| formula | system | functional | remark | polycrystalline bulk modulus in the Hill approximation [GPa] | shear modulus (Voigt–Reuss–Hill average) [GPa] |
|---|---|---|---|---|---|
| ZrO2:N,H in the polar Pca21 orthorhombic phase, 1.56% N and 1.56% H anion-site substitution | unstrained Zr32O62NH supercell | HSE06 | not checked against measurements | 211 | 108 |
| polar orthorhombic (Pca21) Hf0.5Zr0.5O2 with Tb on 18.8% of the cation sites and compensating vacancies on 4.69% of the O sites | stress-free, one quasi-random Hf13Zr13Tb6O61 cell | HSE06 | not checked against measurements; the polar phase is strongly distorted; a more distorted form of the stress-free polar phase is lower | 193 | 83 |
| Y- and Mo-codoped o-HfO2 (Pca2₁), Y at 12.5% and Mo at 6.25% of the cation sublattice | σ = 0, single SQS configuration, Hf26Y4Mo2O64 | r2SCAN+rVV10 | not checked against measurements | 193 | 102 |
| HfO2 in the polar orthorhombic Pca2_1 structure with Sr replacing 3.12% of the cations and O vacancies on 1.56% (compensating) and 1.56% (uncompensated) of the O sites | σ = 0, single SQS configuration, Hf31SrO62 | r2SCAN+rVV10 | not checked against measurements | 213 | 110 |
| polar orthorhombic Hf0.5Zr0.5O2 (space group 29) with cation-site Ag at 6.25% and compensating O vacancies on 4.69% of the O sublattice | σ = 0, single SQS configuration, Hf15Zr15Ag2O61 | r2SCAN+rVV10 | not checked against measurements | 199 | 86 |
| Si- and Ce-codoped o-HfO2 (Pca2₁), Si at 3.12% and Ce at 3.12% of the cation sublattice | σ = 0, single SQS configuration, Hf30SiCeO64 | r²SCAN | not checked against measurements; uncertain, as one strain is very soft | 195 | 100 |
| monoclinic HfO2, space group P21/c, doped with holmium (6.25% of cation sites) and containing 1.56% compensating oxygen vacancies | σ = 0, single SQS configuration, Hf30Ho2O63 | r2SCAN+rVV10 | not checked against measurements | 198 | 98 |
| monoclinic ZrO2, space group P21/c, doped with praseodymium (18.8% of cation sites) and containing 4.69% compensating oxygen vacancies | σ = 0, single SQS configuration, Zr26Pr6O61 | r2SCAN+rVV10 | not checked against measurements | 152 | 72 |
| Sc- and Mo-codoped o-HfO2 (Pca2₁), Sc at 6.25% and Mo at 3.12% of the cation sublattice | σ = 0, single SQS configuration, Hf29Sc2MoO64 | HSE06 | not checked against measurements | 195 | 111 |
| S-for-anion substituted Pca21 HfO2, 3.12% of the anion sites | unstrained Hf32O62S2 supercell | HSE06 | not checked against measurements | 211 | 111 |
| ZrO2 with the monoclinic P21/c structure and dual cation substitution by Sc (12.5%) and W (6.25%) | σ = 0, single SQS configuration, Zr26Sc4W2O64 | r2SCAN+rVV10 | not checked against measurements | 161 | 91 |
| polar orthorhombic Hf0.25Zr0.75O2 (space group 29) with cation-site Al at 6.25% and compensating O vacancies on 1.56% of the O sublattice | σ = 0, single SQS configuration, Zr23Hf7Al2O63 | HSE06 | not checked against measurements | 192 | 87 |